formula & symmetry & method & remark & energy of mixing from SnGeTe2 and SnGeSe2 in the Pm structure [meV/atom] \\
\hline
Ge$_2$Se$_3$Sn$_2$Te & No. 8 & hybrid DFT (HSE06) & doubtful: it includes the strain energy of another functional's geometry & -4.661 \\